DFT results

When Ti(N(CH3)2)2Cl adsorbed on Si-terminated C54-TiSi2(111) is calculated with rev-vdW-DF2 (remark: some starts fell apart, so it may be short-lived), the Bader charge on the adsorbate (net) is -0.55 e, the adsorbate-induced work function change, one adsorbate per 1.36 nm² is -0.57 eV and the ω_max of the adsorbate (harmonic) is 3027 cm^-1.
When an In atom (bonded to 6 O; 3.68 Å from the defect) at an O vacancy holding one H (charge -1; as H on metal; the missing O was bonded to 1 In and 2 Ga; nearest metals Ga at 1.9 Å, In at 2.0 Å, Ga at 2.7 Å, Zn at 3.1 Å and Zn at 3.3 Å) in amorphous indium gallium zinc oxide with an atomic ratio of In:Ga:Zn = 2:1:1 is calculated with LAK on r2SCAN geometries (remark: such values missed their lab check, which had only other elements; a learned potential made the glass; it may ionize in a larger cell; metals trap two of the electrons, and in HSE06 such forms are almost never as stable as charge +1; the sign means little, as η is near 1), the ¹¹⁵In NQCC (C_Q) is 220 MHz.
We ran r2SCAN meta-GGA on Re substituting for Mo at the Σ5 (310)[001] symmetric tilt grain boundary in bcc Mo (one Re per 0.31 nm² of grain boundary, 0 K tensile test along the boundary normal without Poisson contraction, 52-site bicrystal, smallest width 5.2 Å, boundary separation 13 Å, strain referenced to the pristine bicrystal length, tensile positive) and found that its σ_n at ε = 12% is 27.0 GPa.
When interstitial N2 in a-InGaZnO4 (cooling rate 3 K/ps) (net charge 0, intact N2 molecule, not metal-bound at either N) is calculated with r2SCAN meta-GGA (remark: a learned potential made the glass), the N–N bond distance is 1.094 Å, the largest harmonic vibrational wavenumber with only the defect atoms free to move is 2388 cm^-1 and the mean atoms-in-molecules (AIM) charge of that nitrogen is -0.05 e.
When Ge on a lattice site adjacent to a Fe interstitial defect in diamond cubic silicon (space group Fd-3m) (charge +1, spin 3/2, about Cs symmetry, nucleus: Fe with 9 Si at 2.41 to 2.79 Å and 1 Ge at 2.83 Å, part of the defect and with the most spin) is calculated with PBEsol on HSE06 geometries, the integrated spin magnetization in the atom's Voronoi volume is 2.084 electrons.
We ran PBE0-D3(BJ) on the gas-phase reaction AlH2(NiPr2) → AlH3 + iPrN=CMe2 (remark: not checked against measurements) and found that its molar enthalpy of reaction, Δ_rH_m, at 298 K is 164.9 kJ/mol and its reaction entropy at 298 K and 1 bar is 171 J/(mol K).
We ran r2SCAN meta-GGA on Mn substituting for Si at the Σ11 (113)[1-10] symmetric tilt grain boundary in fluorite CoSi2 (1.07 solute atoms per nm²) and found that its minimum Mn-Co internuclear distance is 2.48 Å, its minimum Mn-Si internuclear distance is 2.51 Å, its additional expansion perpendicular to the boundary plane vs. the clean boundary is 0.02 Å and its moment on the Mn solute atom is 3.64 Bohr magnetons.
When an O atom (bonded to 1 In and 2 Zn; 3.56 Å from the defect) at interstitial H (charge -1; as a hydroxyl; nearest metals Zn at 2.4 Å, Zn at 2.4 Å, Zn at 2.5 Å, In at 2.7 Å and In at 3.0 Å) in amorphous indium-zinc oxide (1:1 In:Zn) is calculated with HSE06 on r2SCAN geometries (remark: such values missed their lab check; a learned potential made the glass; it may ionize in a larger cell; metals trap two of the electrons, and in HSE06 such forms are almost never as stable as charge +1), the ¹⁷O quadrupolar coupling constant C_Q is 4.30 MHz.
We ran r2SCAN with a full core hole on an O atom (neighbours Ga at 1.84 Å (which has 4 O), In at 2.10 Å (6 O), In at 2.17 Å (6 O); 2.51 Å from the defect) at an O vacancy (charge 0; the missing O was bonded to 1 In and 2 Ga; nearest metals Ga at 1.5 Å, In at 1.9 Å, Ga at 2.4 Å, Ga at 2.7 Å and Ga at 3.5 Å) in amorphous indium-gallium oxide (3:1 In:Ga) (1 eV broadening, energies calibrated against the measured ZnO peak) (remark: such values missed their lab check; a learned potential made the glass) and found that its O K-edge absorption onset at a cross section of 0.25 Mb is 531.19 eV, its O K-edge XAS centroid (528–548 eV) is 538.95 eV, its position of the 1st of 4 absorption peaks at the O K edge is 532.4 eV, its O K-edge absorption peak energy (2nd of 4 peaks) is 536.4 eV, its O K-edge XANES peak position (peak 3 of 4) is 538.5 eV and its E_peak (O K-edge XAS, peak 4 of 4) is 547.0 eV.
We ran HSE06 hybrid DFT on the H interstitial near the amorphous Al2O3/bixbyite In2O3(001) interface (7.3 Å into the bixbyite In2O3 from interface 1, bonded to 1 O at charge +1, bonded to 2 In at charge -1) (remark: one site in one model; a metastable level; this method missed its lab check; includes rebonding) and found that its vertical level above valence band of bixbyite In2O3 (charge 0 to -1) is 3.31 eV, its Franck-Condon relaxation energy in charge state -1 after the vertical transition from 0 is 1.05 eV, its vertical level above valence band of bixbyite In2O3 (charge -1 to 0) is 1.13 eV, its Franck-Condon relaxation energy in charge state 0 after the vertical transition from -1 is 1.13 eV and its mass-weighted structural difference between the equilibrium geometries in charge states 0 and -1 is 4.0 amu^½ Å.
We ran rev-vdW-DF2 on SiMe3(OEt) adsorbed on TiN(111), with a full layer of O in the places of the next N, and H on one O in three (intact molecule, surface coverage 1.08 nm^-2) (remark: not checked against measurements; an idealized termination) and found that its binding energy to the surface (negative if bound) is -0.92 eV.
When a free-standing (110) slab, 2.96 nm thick, of Ir-Al compound IrAl (space group Pm-3m) (14-atomic-layer film with current flowing along [001] at 300 K) is calculated with RPBE on rescaled r2SCAN geometries (remark: not checked against measurements), the conductance per unit width in the ballistic limit is 16.2 G₀/nm, the area-normalized ballistic conductance is 0.419 ×10¹⁵ S/m², the Sharvin conductance per unit area relative to the bulk value is 1.21 and the fraction of bulk conductivity at the same constant scattering time is 0.993.